Simulation summary

formula & space group & system & functional & remark & result \\
\hline
orthorhombic TiWP & Pmmn, #59 & - & hybrid DFT (HSE06) & - & density of states within about 0.2 eV of the Fermi level 0.457 states/eV per atom \\
TaTiSi2As2 & P4mm & - & DFT-PBEsol & - & density of states within about 0.2 eV of the Fermi level 0.267 states/eV per atom; shear modulus (Hill average) 109.6 GPa; Young's modulus (Hill average) 266.1 GPa; elastic constant C11 281.6 GPa; elastic constant C12 96.83 GPa; elastic constant C13 78.90 GPa \\
SrCuO2 & Cmcm & -3% biaxial strain in the (010) plane & DFT-PBEsol & doubtful: a missing or small moment may come from starting with too little spin, or none & density of states within about 0.2 eV of the Fermi level 0.175 states/eV per atom \\
Sc2C & P-3m1 & - & WC & - & density of states within about 0.2 eV of the Fermi level 0.913 states/eV per atom; mean Fermi velocity 2.116 10⁵ m/s \\
ZrNbAs2 & P-6m2 & - & hybrid DFT (HSE06) & - & density of states within about 0.2 eV of the Fermi level 0.400 states/eV per atom \\
monoclinic Sn₂S₃ & C2/m, #12 & - & r2SCAN+rVV10 & - & density of states within about 0.2 eV of the Fermi level 0.239 states/eV per atom \\
tetragonal Au₄Pd₃ & I4/mmm, #139 & - & hybrid DFT (HSE06) & doubtful & density of states within about 0.2 eV of the Fermi level 0.354 states/eV per atom \\
orthorhombic SrIrO₃ & Imma, #74 & - & DFT (LDA) & - & density of states within about 0.2 eV of the Fermi level 0.730 states/eV per atom \\
rhombohedral Sn₂Si₇C & R3m, #160 & ε_biax = +1.5% in the (0001) plane, all other strains zero & DFT (r2SCAN) & - & density of states within about 0.2 eV of the Fermi level 0.063 states/eV per atom; energy relative to the unstrained cell 5.959 meV/atom; mean in-plane stress, positive in tension 3.053 GPa \\
HfMoGaC & P-3m1 & - & optB88-vdW & - & density of states within about 0.2 eV of the Fermi level 0.325 states/eV per atom \\
LaAuAs & P63/mmc & on the lattice of LaPdAs & DFT-PBEsol & - & density of states within about 0.2 eV of the Fermi level 0.875 states/eV per atom \\
NiSi2 & Fm-3m & +2.25% biaxial strain in the (110) plane & DFT (LDA) & - & density of states within about 0.2 eV of the Fermi level 0.309 states/eV per atom; mean Fermi velocity 6.585 10⁵ m/s; energy relative to the unstrained cell 9.960 meV/atom; mean in-plane stress, positive in tension 5.454 GPa \\
B2 PdCu & Pm-3m & -1.5% biaxial strain in the (111) plane & HISS & - & density of states within about 0.2 eV of the Fermi level 0.177 states/eV per atom; mean Fermi velocity 11.06 10⁵ m/s; energy relative to the unstrained cell 6.233 meV/atom; mean in-plane stress, positive in tension -4.997 GPa \\
tetragonal FeCuS & P4/nmm, #129 & - & MS-PBEl & - & density of states within about 0.2 eV of the Fermi level 0.443 states/eV per atom \\
hexagonal Zr₄AgSnC₂ & P-6m2, #187 & - & DFT (r2SCAN) & doubtful: the average over energy may be far from the value at the Fermi level itself, and can even change the other way & density of states within about 0.2 eV of the Fermi level 0.563 states/eV per atom \\
hexagonal Mo₃Rh₂Ni & P-6m2, #187 & - & vdW-DF3-opt2 & - & density of states within about 0.2 eV of the Fermi level 0.954 states/eV per atom \\